Q: What does r2SCAN give for an O atom (neighbours Zn at 1.81 Å (which has 3 O), Ga at 1.84 Å (4 O), In at 2.07 Å (4 O); 2.31 Å from the defect) at an O vacancy (charge +2; the missing O was bonded to 2 In and 2 Zn; nearest metals In at 2.4 Å, Zn at 2.4 Å, Zn at 2.5 Å, In at 2.7 Å and Ga at 3.4 Å) in amorphous InGaZnO4 of low density (5.24 g/cm³) (remark: such values missed their lab check; a learned potential made the glass)?
A: The quadrupole coupling C_Q of ¹⁷O is 6.19 MHz and the field-gradient asymmetry η is 0.13.